Simulation summary

crystal, symmetry, system, theory, remark, result
amorphous Si₃N₄ with surface densities of 4.3 NH₂ and 4.3 NH per nm², -, "reaction N-H* + APTES → N-Si(OEt)2(C3H8N)* + EtOH (APTES = (3-aminopropyl)triethoxysilane), in-plane cell area 1.16 nm²", HSE06-D3(BJ)//r²SCAN+rVV10, not checked against measurements; its edge-sharing tetrahedra may be unusually reactive; one patch of a glass that a learned potential made; the slab has a lower form, "reaction energy (from the separated reactants to the adsorbed products) -0.73 eV; reaction energy (from the separated reactants to the separated products) -0.10 eV; reaction energy (from the separated reactants to the separated products, with the surface annealed) -0.39 eV; desorption energy of the gaseous product 0.63 eV"
single Re adatom on free-standing pristine graphene, -, at its final position after adsorption, r²SCAN+rVV10, this method missed its lab check, distance from the sheet's mid-plane 2.23 Å
MoSi₂ (moly disilicide), #139, "cleavage along the (103) plane, C11b crystal, both fracture surfaces (Mo+Si)-terminated, layer spacing 2.00 Å at the cleavage plane", r2SCAN, r2SCAN probably overstates the clean faces' magnetism, rigid separation energy (at a rigid opening of 0.15 Å) 0.193 J/m²; rigid separation energy (at a rigid opening of 0.3 Å) 0.663 J/m²; rigid separation energy (at a rigid opening of 0.45 Å) 1.275 J/m²; rigid separation energy (at a rigid opening of 0.53 Å) 1.625 J/m²; rigid separation energy (at a rigid opening of 0.6 Å) 1.932 J/m²; rigid separation energy (at a rigid opening of 0.8 Å) 2.754 J/m²
Ta3N5, Cmcm, interstitial Cu, r²SCAN with HSE06 band edges, a lower state may be missing; such peaks were too low in GaN, emission peak if radiative (electron capture at charge +2) 1.24 eV
gaseous HfEt⁻, -, "triplet, anion of: ethylhafnium", PBE0-D3(BJ)//ωB97X-D3(BJ), "the singlet is spin-contaminated, so the true gap is probably about twice this; more diffuse functions might bind the anion more; the ion is at best metastable", electronic energy of the singlet relative to the triplet 0.09 eV
gas-phase dissociative ionization e⁻ + WO2Et2 → W(O)Et2⁺ (rearranged) + O + 2 e⁻, -, -, ωB97M-V//ωB97X-D3(BJ), not checked against measurements, thermochemical threshold energy at 0 K 14.00 eV
one added water molecule (whole or as two hydroxyls) in amorphous In-Ga-Zn oxide (In:Ga:Zn = 1:1:2), -, "at a site beside a void where it rests at charge 0 as two hydroxyls, with O bonded to Ga at 1.88 Å, In at 2.18 Å, and O bonded to Zn at 1.99 Å, Ga at 2.06 Å, Zn at 2.09 Å, Fermi level at the conduction band minimum, against water vapour", HISS, "a learned potential made the glass; not checked against measurements, and a related check on crystals missed; without dispersion; one site in one model", formation energy (charge 0) -0.61 eV
bare C54-TiSi2(001), -, "C atom (bonded to 3 H and C) of intact adsorbed acetic acid, coverage 0.64 per nm²", PBEsol ΔSCF on r²SCAN+rVV10 geometries, "not checked against measurements; the thin slab distorts; the surface is metastable, as it has a lower form", "core-level C 1s binding-energy shift (relative to C bonded to 3 H and C in gaseous AcOH, after adding the adsorbate-free surface's work function) -2.26 eV"